Computed values

When Na4Ni5O10 [P-1, #2] is calculated with Boltzmann equation in r²SCAN+U, the share of the lattice thermal conductivity that is tunnelling between modes at 300 K by the Boltzmann equation in r2SCAN+U is 6.03 % and the mean width of the phonons, as a share of their frequency, in r2SCAN+U at 300 K is 1.3 %.